Simulation summary

DFT-r2SCAN gives Rb₃YI₆ (R3̄) a calculated band-gap energy of 3.97 eV.

r²SCAN+SOC gives Hg2ZnSSe2 (P3m1) an average volume per atom of 25.8 Å3/atom.

DFT-r2SCAN predicts that CsZn2BO3Cl2 (R32) (-0.5% biaxial strain in the (0001) plane) has a calculated smallest valence-to-conduction band gap at the same k-point of 4.800 eV.

SevenNet-l3i5 (machine-learned potential) predicts that Cd₂Sn₂AsSb₃ (C2) has an average volume per atom of 34.5 Å3/atom.

DFT-r2SCAN predicts that Ni₂AgGa (I4/mmm) has an average volume per atom of 12.8 Å3/atom.

PET-OMat-S (machine-learned potential) predicts that PdPtGe (F4̄3m) has a C11 of 153.6 GPa, a C12 of 154.9 GPa and a C44 of 38.14 GPa.

DFT-PBEsol predicts that Gd₃GaO (P4̄m2) has a G_VRH of 51.40 GPa, a Young's modulus (Voigt–Reuss–Hill average) of 128.8 GPa, a C11 of 174.2 GPa, a C12 of 41.89 GPa, a C13 of 44.10 GPa and a C33 of 172.6 GPa.

N12 gives NaTlS (P3m1) a mh* (harmonic average over directions) of 0.822 m_e, a G_VRH of 6.73 GPa, a Young's modulus (Voigt–Reuss–Hill average) of 17.04 GPa, a C11 of 27.74 GPa and a C12 of 8.09 GPa.